MoO(CH2CHCH2)* on Mo(110) / RPBE//rev-vdW-DF2 (remark: the same calculation in rev-vdW-DF2 missed its lab check) / formation energy ΔEf with respect to solid molybdenum and gaseous CH4, H2O and H2 2.01 eV
hcp Co, substitutional Mn impurity / RPBE (remark: this method missed its lab check) / hydrostatic strain-induced shift in formation energy at ΔV/V = -1.5% 7 meV / hydrostatic strain-induced shift in formation energy at ΔV/V = +1.5% -11 meV / change in defect formation energy at -2% biaxial strain in the (001) plane 43 meV / change in defect formation energy at +2% biaxial strain in the (001) plane -71 meV / ΔEf at -1% strain under uniaxial stress along [100] 8 meV / ΔEf at +1% strain under uniaxial stress along [100] -8 meV
slab model of the orthorhombic Pca21 Hf0.5Zr0.5O2 (111) surface (free-standing, 5 cation layers), polar axis c, Hf and Zr in alternate planes, 1×2 cell, with 1 × (OH⁻ added on the positive face and H⁺ added on the negative face) per 91 Å² cell / LDA on r2SCAN+rVV10 geometries (remark: not checked against measurements; sensitive to the arrangement of H) / E_vac at the face with positive polarisation charge referenced to E_vac at the face with negative polarisation charge -0.65 eV
V_Ir at the fcc Ir(331) surface, ideal cut / r2SCAN meta-GGA (remark: not checked against measurements) / hTST prefactor for jumps across [-110] 22 THz / abs(ν‡), imaginary mode at the transition state, across [-110] 2.6 THz
hydrogen-covered (0001) face of 4H-SiC with bilayer-high surface steps, reaction SiCl2(g) + H* → SiHCl2* (insertion in a surface bond) at a surface C atom at a step's edge, 2.62 nm² cell / ωB97M-V//r2SCAN+rVV10 with a CCSD(T) cluster correction (remark: not checked against measurements) / ΔE_ads before reaction (negative if bound) -0.46 eV / reaction energy ΔE, separated reactants → product -1.34 eV
bare Cu(111), reaction HfCp(NMe2)3 → C11H22HfN3* + H* (by C-H scission; HfCp(NMe2)3 = (cyclopentadienyl)tris(dimethylamido)hafnium) at a full inhibitor layer of iodoethane (bound by EtI → C2H5* + I*; 2.7 per nm²), less one molecule per cell,, 1.48 nm² cell, gas at 10 Pa / transition-state theory on r2SCAN+rVV10 (remark: not checked against measurements; a product has no bond to the surface, and might desorb; assumes that the H is carried off; with estimated vibrations) / log10 of the net turnover frequency in s⁻¹ at 150 °C, neglecting competing reactions 3.5 / log10 of the net turnover frequency in s⁻¹ at 250 °C, neglecting competing reactions 2.4 / log10 of the net turnover frequency in s⁻¹ at 350 °C, neglecting competing reactions 1.6
on-surface decomposition Ni(CH3CH(CH3)NCHCHNC(CH3)CH3)* → Ni* + CH3CH(CH3)NCHCHNC(CH3)CH3* over Ni/Si-terminated NiSi(111) / r2SCAN+rVV10//rev-vdW-DF2 (remark: the same calculation in rev-vdW-DF2 missed its lab check; the saddle has no imaginary mode on a rigid slab; the barrier may be far too high, as the path may not begin at the reactant's lowest pose) / activation energy (Ea) relative to the adsorbed reactant state 0.96 eV
SiMe3Cl adsorbed on Ge(100)-(2×1), with one H on each dimer atom, coverage 0.78 per nm², intact / r2SCAN+rVV10 / closest nonbonded contact between adsorbate Cl and surface H 2.97 angstrom / largest Si-Cl bond length change, adsorbed minus free molecule 0.012 angstrom